amorphous 3:1:1 indium-gallium-zinc oxide, O atom (bonded to 1 In and 2 Ga at 1.83 to 2.21 Å), quenched structure 3, no defects by r2SCAN (remark: such values missed their lab check; a learned potential made the glass) → quadrupole coupling C_Q of ¹⁷O 4.92 MHz, field-gradient asymmetry η 0.48
In-Zn-O in the amorphous phase (In:Zn at. ratio 5:1), O atom (bonded to 5 In at 2.18 to 2.41 Å), quenched structure 1, no defects by HSE06 on r2SCAN geometries (remark: such values missed their lab check; a learned potential made the glass) → quadrupole coupling C_Q of ¹⁷O 2.32 MHz
amorphous InGaZnO4, O atom (neighbours Zn at 1.98 Å (which has 5 O), Zn at 2.09 Å (4 O), In at 2.14 Å (4 O), In at 2.36 Å (3 O); 3.03 Å from the defect) at an O vacancy holding one H (charge -1; as H on metal; the missing O was bonded to 2 In, 1 Ga and 1 Zn; nearest metals Zn at 1.6 Å, Ga at 2.2 Å, In at 2.4 Å, Ga at 3.1 Å and In at 3.3 Å) by HSE06 on r2SCAN geometries (remark: such values missed their lab check; a learned potential made the glass; metals trap two of the electrons, and in HSE06 such forms are almost never as stable as charge +1) → quadrupole coupling C_Q of ¹⁷O -4.62 MHz, field-gradient asymmetry η 0.55
amorphous In-Ga-Zn oxide (In:Ga:Zn = 1:3:2), O atom (bonded to 2 Ga and 2 Zn; 3.49 Å from the defect) at an O vacancy (charge +2; the missing O was bonded to 2 In and 1 Zn; nearest metals In at 2.2 Å, In at 2.5 Å, Zn at 2.7 Å, Ga at 3.4 Å and Ga at 3.5 Å) by HSE06 on r2SCAN geometries (remark: such values missed their lab check; a learned potential made the glass; includes a lasting rearrangement of the glass) → quadrupole coupling C_Q of ¹⁷O -2.43 MHz